DFT results

Crystal  System  Method  Remark  Result
amorphous SiO₂ with 4.1 × 10¹⁴ F atoms/cm²  etch step (*O)2SiF2 + HF(g) → (*O)SiF3 + *OH (HF breaking the Si-O back bond), Si site, starting coordination 2 F (1.56, 1.58 Å) + 2 O (1.60, 1.61 Å), rupture of the 1.61 Å bond, lateral cell area 1.45 nm²  RPBE//r2SCAN+rVV10  not checked against measurements; one patch of a glass that a learned potential made; one site of one small amorphous model; the surface is metastable, as it has a lower form  adsorption energy E_ads before reaction (negative = exothermic) 0.21 eV; reaction energy from separated reactants to product -0.11 eV
Cl-terminated Si₀.₅Ge₀.₅(100)-(2×1) surface with one Cl per dimer atom  etch step (*Ge)(*GeCl)(*Si)SiCl + Cl2(g) → (*Ge)(*Si)SiCl2 + *GeCl2 (Cl2 breaking the Si-Ge dimer bond), 1.22 nm² supercell  rev-vdW-DF2//r2SCAN+rVV10  not checked against measurements; one random arrangement of the alloy  E_ads before reaction (negative = bound) -0.19 eV; reaction energy from the separated reactants to the product -1.58 eV; ΔE (separated reactants → product, best site) -1.69 eV